Simulation summary

At the HSE level, NiFeSnO4 [Imma] shows a largest sphere-integrated Fe moment magnitude of 3.33 μB and a largest sphere-integrated Ni moment magnitude of 1.70 μB.
At the HSE level, triclinic MoH$_{2}$Br$_{6}$ [P$\bar{1}$, No. 2] shows a largest sphere-integrated Mo moment magnitude of 2.08 μB and a largest sphere-integrated Br moment magnitude of 0.27 μB.
At the HSE level, monoclinic InCrCl$_{6}$ [C2, No. 5] shows a largest sphere-integrated Cr moment magnitude of 2.77 μB.
At the HSE level, tetragonal In$_{2}$TaCl$_{6}$ [I4/mmm, No. 139] shows a largest sphere-integrated Ta moment magnitude of 0.53 μB.